Calculated properties

Measurements on CdSnO3 (phase not stated) find a bulk modulus of 185 GPa. rhombohedral CdSnO$_3$ (R32, No. 155) was studied in PBE+D3, where its bulk modulus B$_0$ equals 140 GPa.

Experiment gives unstrained ErSi2 (AlB2 type, P6/mmm) a = 3.799, c = 4.089 Å. Experiment gives unstrained ErSi2 (P6/mmm) a density of 7.257 g/cm³ (X-ray). hexagonal ErSi$_2$ (P6/mmm, No. 191) (biaxial ε$_∥$ = -1%, (0001) plane) was studied in DFT-PBEsol, where its lattice parameter a equals 3.985 Å, its lattice constant c equals 3.840 Å, its density ρ equals 7.027 g/cm^3, its mean NN distance equals 2.533 Å, its min. Si–1NN distance equals 2.301 Å and its maximum distance from Si to its first-shell neighbors equals 2.301 Å.

tetragonal RbCr$_4$F$_{13}$ (I$\bar{4}$, No. 82) was studied in PBE+U, where its E$_{form}$ equals -2.86 eV atom⁻¹.

Within DFT-PBE, orthorhombic Mg$_4$Zn$_3$O$_7$ (Imm2, No. 44) ((010)-plane biaxial strain: +3%, cell clamped out of plane) is found to have an energy relative to the unstrained structure of 17.10 meV per atom and a direction-averaged in-plane stress σ$_{ip}$ (positive for tension) of 8.820 GPa.

When Ni0.75Au0.25 (alloy, Fm-3m) is measured, the saturation moment per atom is 0.32 μB (quenched solid solution, from saturation magnetisation extrapolated to 0 K). AuNi3 (Pmmm) was studied in DFT (LDA), where its net magnetization equals 0.39 Bohr magnetons per atom.

Within DFT-PBE, monoclinic Pb$_6$OTe$_5$ (C2/m, No. 12) (biaxial ε$_∥$ = +2.4%, (001) plane) is found to have a V/N of 34.3 Å^3/atom.

Within PET-OMat-S+D3(BJ) (machine-learned potential), monoclinic SnGeSb$_4$Te$_8$ (Cm, No. 8) (biaxial ε$_∥$ = -1.2%, (001) plane) is found to have an energy relative to the unstrained structure of 2.066 meV per atom and a direction-averaged in-plane stress σ$_{ip}$ (positive for tension) of -0.814 GPa.

Within DFT (LDA), rhombohedral MnCuTi$_2$O$_6$ (R3, No. 146) (remark: doubtful: it includes the strain energy of another functional's geometry) is found to have an E$_{form}$ of -2.54 eV atom⁻¹.

Measurements on PbS (Fm-3m) find a band gap of 0.42 eV (300 K). Within GW (G₀W₀@PBE), galena (PbS) is found to have a theoretical E$_{gap}$ of 0.87 eV.

Ga2In2AsSb3 (Pm) was studied in PET-OMat-S+D3(BJ) (machine-learned potential), where its E$_{form}$ equals -0.08 eV atom⁻¹.

Within PET-OMat-S (machine-learned potential), monoclinic Pt$_5$Pd$_2$NiSi$_8$ (Pm, No. 6) (under uniaxial strain of +2.4% in the [010] direction) is found to have a V/N of 15.0 Å^3/atom.

Within rev-vdW-DF2, trigonal Ge$_2$PbC$_3$ (P3m1, No. 156) is found to have an E$_{form}$ of 0.89 eV atom⁻¹.

Within DFT-PBEsol, tetragonal Ba$_2$ZrPbO$_6$ (P4/mmm, No. 123) ((001)-plane biaxial strain: +2.4%, cell clamped out of plane) is found to have an energy relative to the unstrained structure of 17.45 meV per atom and a direction-averaged in-plane stress σ$_{ip}$ (positive for tension) of 7.247 GPa.

When unstrained LiI (Fm-3m) is measured, the electronic permittivity is 3.82 (square of refractive index, labelled sodium D line). When unstrained LiI (NaCl type, Fm-3m) is measured, the refractive index is 1.955 (at 589 nm, 291 K). hexagonal LiI ((0001)-plane biaxial strain: -2.25%, cell clamped out of plane) was studied in PBE+D3, where its mean clamped-ion dielectric constant equals 3.335, its directionally averaged long-wavelength refractive index equals 1.826 and its n$_e$ − n$_o$ equals 0.005.

Within PET-MAD-S 1.6 (machine-learned potential), monoclinic GeSn$_3$C$_6$ (Cm, No. 8) is found to have a lowest optical-branch frequency at the BZ center (negative for an imaginary mode) of -51.47 1/cm.

Within PET-OMat-S (machine-learned potential), rhombohedral GaAlO$_3$ (R3c, No. 161) (biaxial ε$_∥$ = -2%, (0001) plane) is found to have a V/N of 9.1 Å^3/atom.

A freestanding sheet of HfSTe was studied in RPBE (remark: doubtful), where its E$_{vac}$ − E$_{CBM}$ equals 4.43 eV.

CoMn3Te4 (C2/m) was studied in MACE-MPA-0 (machine-learned potential), where its polycrystalline shear modulus in the Voigt-Reuss-Hill approximation equals 23.85 GPa and its Young's modulus E in the Hill approximation equals 59.59 GPa.

Within GFN1-xTB (tight binding), hexagonal SiSn (P6$_3$mc, No. 186) is found to have a V/N of 27.5 Å^3/atom.

trigonal In$_2$AlAsSb$_2$ (P3m1, No. 156) (biaxial ε$_∥$ = +1%, (0001) plane) was studied in DFT-PBEsol, where its lowest optical-branch frequency at the BZ center (negative for an imaginary mode) equals 36.94 1/cm.

Within B3LYP, rhombohedral In$_3$Ga$_2$P$_3$As$_2$ (R3m, No. 160) (at 4 gigapascals) is found to have a theoretical E$_{gap}$ of 1.38 eV.

tetragonal TiZrO$_4$ (I4$_1$/a, No. 88) was studied in rigid-ion Morse (force field), where its total-energy difference E − E_R$\bar{3}$m equals -278.8 meV per atom.

rhombohedral In$_3$Ga$_2$P$_5$ (R3m, No. 160) ((0001)-plane biaxial strain: -4.5%, cell clamped out of plane) was studied in DFT-PBEsol, where its hole effective mass m$_h$* harmonically averaged over directions equals 0.206 m_0, its energy relative to the unstrained structure equals 56.48 meV per atom and its direction-averaged in-plane stress σ$_{ip}$ (positive for tension) equals -9.412 GPa.

Within DFT (LDA), orthorhombic Si$_7$C$_4$Ge$_3$ (Imm2, No. 44) (biaxial ε$_∥$ = -3.6%, (001) plane) is found to have an average DOS within approximately ±0.4 eV of the Fermi level of 0.165 states/eV per atom and a direction-averaged in-plane stress σ$_{ip}$ (positive for tension) of -9.228 GPa.